Simulation summary

Formula & Space group & Functional & K/μ & Compressional wave velocity [km s⁻¹] & Transverse sound velocity [km s⁻¹] & Average elastic wave velocity vm [km s⁻¹] & Debye temp. [K] & Minimum lattice thermal conductivity κ_min [W/(m·K)] \\
\hline
triclinic C₇H₆BrN₃O & #2 & r2SCAN+rVV10 & 2.42 & 3.53 & 1.82 & 2.04 & 279 & 0.84 \\